Calculated properties

tetragonal V<sub>5</sub>As<sub>4</sub> (I4/m) by r2SCAN -> d ln μ/d ln V of the magnetic moment μ 23.7
tetragonal TiTaVRh (P4mm) by r2SCAN -> d ln μ/d ln V of the magnetic moment μ 5.94, bulk modulus (K) 184 GPa
orthorhombic VFe<sub>3</sub>Al<sub>2</sub> (Cmmm) by r2SCAN -> d ln μ/d ln V of the magnetic moment μ 4.38, bulk modulus (K) 112 GPa
MnVSe3 (P21/m) by r2SCAN -> d ln μ/d ln V of the magnetic moment μ 0.31, bulk modulus (K) 55.6 GPa
tetragonal Ti<sub>4</sub>Mn<sub>3</sub>Cu (P4/mmm) by r2SCAN -> d ln μ/d ln V of the magnetic moment μ 7.09, bulk modulus (K) 114 GPa
V<sub>2</sub>SnC MAX phase (P6<sub>3</sub>/mmc) by r2SCAN -> d ln μ/d ln V of the magnetic moment μ 23.3
rhombohedral Nb<sub>6</sub>Cr<sub>7</sub> (R-3m) by r2SCAN -> d ln μ/d ln V of the magnetic moment μ 19.5
orthorhombic Fe<sub>5</sub>Sb<sub>4</sub> (Imm2) by r2SCAN -> d ln μ/d ln V of the magnetic moment μ 0.82
Sr2MnPtO6 (I4/m) by r2SCAN+U -> d ln μ/d ln V of the magnetic moment μ 3.27, bulk modulus (K) 132 GPa